K24Mg3HgI32 (Pm-3m) | r2SCAN+rVV10 | calculated band gap 2.37 eV
Cs₄Bi₂O₅ (P-1, no. 2) | r2SCAN+rVV10 | calculated band gap 2.83 eV
In₂(CN₂)₃ (R-3c, no. 167) | DD-r2SCANH with spin-orbit coupling | calculated band gap 4.47 eV
rhombohedral KNbO3 (R3m) | DFT-HSE06 | calculated band gap 3.57 eV
MgZn₄Se₅ (Pmn2₁, no. 31) | DFT-HSE06 | calculated band gap 2.41 eV
SrSnTe₂ (P4/mmm, no. 123) | DFT-r2SCAN | calculated band gap 0.62 eV
anatase TiO2 (I41/amd) | DFT-HSE06 | calculated band gap 3.63 eV [experiment: band gap 3.2 eV (anatase)]
ZnAl₂S₄ (I-4, no. 82) | DFT-r2SCAN | calculated band gap 3.67 eV [experiment: ZnAl2S4 (spinel, Fd-3m): band gap 3.42 eV]
Y₆Mg₃O₂N₂Se₆F₂ (P-1, no. 2) | DFT-HSE06 | calculated band gap 3.51 eV
Rb₂MgSiS₄ (Fddd, no. 70) | DFT-HSE06 | calculated band gap 4.30 eV
BiScTe₃ (R3m, no. 160) | DFT-HSE06 | calculated band gap 1.31 eV
BaTiO₃ (C222₁, no. 20) | DFT-r2SCAN | calculated band gap 2.57 eV [experiment: BaTiO3 (P4mm): band gap 3.3 eV (n-type)]
Sc₄Zr₃O₁₂ (R-3, no. 148) | DFT-HSE06 | calculated band gap 5.51 eV
Ba₂ZnGaAsO₃ (P4/nmm, no. 129) | HSE06+D3 | calculated band gap 0.77 eV
LiBaAl₃N₄ (I4₁/a, no. 88) | DD-r2SCANH with spin-orbit coupling | calculated band gap 4.36 eV
LiLa₇Ta₇IO₃₂ (P1, no. 1) | r2SCANh | calculated band gap 4.47 eV